First-principles data

formula	theory	remark	d(Hf–I) at the transition state for the bond being cleaved [angstrom]	length of the forming I-Si bond in the transition state [angstrom]	magnitude of the imaginary frequency at the transition state in the rigid-slab approximation [cm⁻¹]	net atomic Bader charges summed over the adsorbate in the transition state [e]	ZPE correction to E$_{a}$,fwd [eV]
the reaction HfI4* + SiCl3* → HfI3* + SiCl3I* on Si-terminated HfSi(210) (axes b < c < a)	rev-vdW-DF2	close to its periodic image, so may depend on the cell's size; the barrier may be too low, as DFT didn't follow the whole path; a much lower path may exist	4.79	2.94	23	-1.01	0.00